Simulation summary

Q: What does DFT (PBEsol) give for substitutional La on the Th site (La$_{Th}$) in intermetallic ThPt$_{2}$ in Fd$\bar{3}$m, No. 227 (1 in 8)?
A: The substitution energy E$_{sub}$ is -0.14 eV.

Q: What does r2SCAN meta-GGA give for a neutral W vacancy (V$_{W}$) in intermetallic TiW in P2$_{1}$/m, No. 11 (32-atom cell)?
A: The D(E) averaged from about 0.4 eV below to about 0.4 eV above E$_{F}$ is 1.143 states/eV per atom.

Task: estimate the PET-OMat-S (machine-learned potential) result for intermetallic Fe$_{3}$Co$_{2}$Ni in Cmmm, No. 65.
Answer: formation energy from the elements -0.01 eV atom⁻¹

Task: estimate the DFT (PBE) result for Ba2TiNbS6 in P-3m1.
Answer: D(E) averaged from about 0.2 eV below to about 0.2 eV above E$_{F}$ 0.108 states/eV per atom

Task: estimate the MACE-MPA-0 (machine-learned potential) result for Cd$_{2}$O$_{8}$SSe in Pm, No. 6.
Answer: formation energy from the elements -1.28 eV atom⁻¹

Task: estimate the PET-OMat-S (machine-learned potential) result for the (11-20) surface of Y3Si2I in P-3m1 (4.1 Å film).
Answer: E$_{surf}$ 0.90 J m⁻²

Q: What does vdW-DF-C09 give for the (0001) face of intermetallic Mn$_{3}$Sn in P6$_{3}$/mmc, No. 194 (4.2 Å film)?
A: The D(E) averaged from about 0.2 eV below to about 0.2 eV above E$_{F}$ is 1.398 states/eV per atom, the spin polarisation of the electronic states near the Fermi level is 0.99 % and the max. atomic spin moment m$_{s}$ is 2.561 μB.

Task: estimate the PBE+D3(BJ) result for the (010) face of β-NaFeO2-type MgN$_{2}$Si (13.0 Å film).
Answer: valence band maximum below the vacuum level 5.61 eV

Q: What does PW91 give for the (001) face of NaCl-type SeSn (17.8 Å film) (remark: doubtful: it includes the strain energy of another functional's geometry)?
A: The E$_{surf}$ is 0.13 J m⁻².

Q: What does DFT (PBEsol) give for GeSc$_{2}$Se$_{2}$Te$_{2}$ in Imm2, No. 44?
A: The average volume per atom is 25.4 A^3/atom.

Task: estimate the DFT-LDA result for the zirconium titanium hydride ZrTi$_{2}$H$_{3}$ in Ama2, No. 40.
Answer: D(E) averaged from about 0.4 eV below to about 0.4 eV above E$_{F}$ 0.663 states/eV per atom

Q: What does DFT (PBEsol) give for Ag substituting for Zn in ZnO in P42/mnm (1 in 16)?
A: The lattice parameter a is 5.585 Å, the c is 3.237 Å, the average bond length at the dopant site (4 nearest neighbors) is 2.203 Å and the per-atom volume change ΔV/V$_{0}$ is 1.713 %.

Task: estimate the DFT (PBE) result for substitutional Al on the Zn site (Al$_{Zn}$) in magnesium zinc oxide Mg$_{4}$ZnO$_{5}$ in I4/m, No. 87 (1 in 4).
Answer: lattice parameter a 6.764 Å, c 4.289 Å, average bond length at the dopant site (6 nearest neighbors) 1.994 Å and per-atom volume change ΔV/V$_{0}$ 0.848 %

Q: What does DFT (PBE) give for the platinum palladium silicide PtPdSi in F$\bar{4}$3m, No. 216?
A: The D(E) averaged from about 0.4 eV below to about 0.4 eV above E$_{F}$ is 0.390 states/eV per atom.

Task: estimate the r2SCAN meta-GGA result for CaMgO4 in P21/c.
Answer: theoretical bandgap 4.16 eV

Q: What does DFT (PBE) give for GeMoO$_{4}$ in Cmmm, No. 65 (remark: not the ground state)?
A: The lowest zone-center optical phonon frequency (negative if imaginary) is 133.9 1/cm.